Calculated properties

Task: estimate the HSEsol result for tetragonal Tl₂HgSiSe₄ (No. 121).
Answer: calculated bandgap 1.2 eV

Q: What does HSEsol give for Na2SrAs2 (I4/mmm)?
A: The calculated bandgap is 0.0 eV.

Q: What does HSEsol give for Li2MgGeSe4 (I-4)?
A: The calculated bandgap is 3.0 eV.

Task: estimate the r²SCAN+U result for triclinic Na₂RuVO₆ (sodium ruthenium vanadium oxide) (No. 1).
Answer: calculated bandgap 0.6 eV

Task: estimate the DFT-PBE result for cubic Er-Rh-In compound ErRh₂In (No. 225) (remark: 4f levels left out).
Answer: calculated bandgap 0.0 eV

Q: What does DFT-r2SCAN give for YFeC (I4/mmm)?
A: The calculated bandgap is 0.0 eV.

Task: estimate the DFT-HSE06 result for hexagonal LiGeCl₃ (No. 173).
Answer: calculated bandgap 4.0 eV

Task: estimate the GW (G₀W₀@r²SCAN) result for monoclinic La₄PdO₇ (lanthanum palladium oxide) (No. 12).
Answer: calculated bandgap 2.1 eV

Q: What does DFT-HSE06 give for calcite-type TiBO₃?
A: The calculated bandgap is 2.5 eV.

Q: What does DFT-HSE06 give for tetragonal MgI₂ (magnesium iodide) (No. 122)?
A: The calculated bandgap is 4.7 eV.

Q: What does DFT-r2SCAN give for orthorhombic Sr-Mg-Tl compound SrMgTl (No. 44)?
A: The calculated bandgap is 0.0 eV.

Q: What does an optimally tuned hybrid with spin-orbit coupling give for KTl3Br4 (Pm-3m)?
A: The calculated bandgap is 3.3 eV.

Q: What does r²SCAN0 give for orthorhombic CsKCa₂F₆ (cesium potassium calcium fluoride) (No. 44)?
A: The calculated bandgap is 10.1 eV.

Q: What does r²SCANh give for tetragonal SrAl₂Te₄ (strontium aluminum telluride) (No. 97)?
A: The calculated bandgap is 2.4 eV.

Q: What does DD-r²SCANH give for orthorhombic Na₂TiO₃ (sodium titanium oxide) (No. 36)?
A: The calculated bandgap is 7.7 eV.

Task: estimate the DFT-HSE06 result for orthorhombic KCuPdO₂ (potassium copper palladium oxide) (No. 74).
Answer: calculated bandgap 2.7 eV

Task: estimate the DFT-HSE06 result for orthorhombic GeSe (No. 63).
Answer: calculated bandgap 0.8 eV
As measured, GeSe (Pnma) has a band gap of 1.08 eV (indirect).

Q: What does r²SCAN+rVV10 give for orthorhombic TiSnS₃ (titanium tin sulfide) (No. 62)?
A: The calculated bandgap is 0.4 eV.

Task: estimate the DFT-HSE06 result for tetragonal KIO₄ (No. 88).
Answer: calculated bandgap 4.4 eV

Q: What does DD-r²SCANH with spin-orbit coupling give for hexagonal LuSeF (No. 194)?
A: The calculated bandgap is 3.2 eV.

Q: What does r²SCAN+rVV10 give for tetragonal Cs₄MnSeCl₄ (No. 115)?
A: The calculated bandgap is 2.0 eV.

Task: estimate the DFT-HSE06 result for triclinic MgBeP₂O₇ (No. 1).
Answer: calculated bandgap 7.5 eV

Q: What does DFT-HSE06 give for rhombohedral Be₁₂C₃N₄ (No. 146)?
A: The calculated bandgap is 3.0 eV.

Task: estimate the evGW0 result for orthorhombic KLi₂F₃ (potassium lithium fluoride) (No. 36).
Answer: calculated bandgap 12.5 eV

Task: estimate the DFT-HSE06 result for tetragonal BaAl₂Te₄ (barium aluminum telluride) (No. 125).
Answer: calculated bandgap 2.3 eV

Q: What does r²SCAN+rVV10 give for rhombohedral KLaTe₂ (potassium lanthanum telluride) (No. 166)?
A: The calculated bandgap is 1.9 eV.

Q: What does DFT-HSE06 give for Rb4AuCl5 (C2/m)?
A: The calculated bandgap is 4.7 eV.

Q: What does r²SCAN+rVV10 give for monoclinic SnBrCl (No. 8)?
A: The calculated bandgap is 1.9 eV.

Q: What does DFT-HSE06 give for B-Ta₂O₅ (No. 15)?
A: The calculated bandgap is 4.7 eV.
Experimentally, Ta2O5 (phase not stated) has a band gap of 4.2 eV (300 K).

Task: estimate the PBE0 result for monoclinic CuFe₂Sn₂O₆(OH)₄ (No. 14).
Answer: calculated bandgap 4.3 eV

Q: What does DFT-r2SCAN give for cubic LuCu₃O₄ (lutetium copper oxide) (No. 223)?
A: The calculated bandgap is 0.0 eV.

Task: estimate the DFT-HSE06 result for KSc(CO3)2 (R-3).
Answer: calculated bandgap 5.8 eV